SrAgAl3 (space group Cmcm); r2SCAN; 450 nm reflectance 50 %; 550 nm reflectance 56 %; 633 nm reflectance 58 %; 650 nm reflectance 58 %